lanthanum yttrium oxide (LaYO$_{3}$) (P$\bar{6}$m2) was studied in MACE-MPA-0 (machine-learned potential), where its bulk modulus B equals 99 GPa.
A neutral Si antisite on the Ir site (site 1 of 3) in CoIr$_{3}$La$_{2}$Si$_{4}$ (P$\bar{4}$m2) (vs. pure elements, 30 atoms/cell) was studied in r2SCAN+rVV10, where its defect formation energy equals 1.92 eV.
Within GGA-PBEsol, AuCu$_{2}$Ta$_{3}$Zn$_{6}$ (Cmmm) is found to have an average volume per atom of 14.4 Å³ per atom.
Within DD-RSH-CAM, a neutral Mn antisite on the Mg site in F$_{6}$Li$_{2}$MgMn (R3) (calculated in a cell of 40 atoms) is found to have a computed widest gap in the density of states around E$_{F}$ of 10.21 eV, a computed energy gap between occupied and unoccupied states of 10.21 eV, a net spin magnetization integrated over the cell of 25 μ_B and a largest local magnetic moment (spin contribution) of 4.525 μ_B.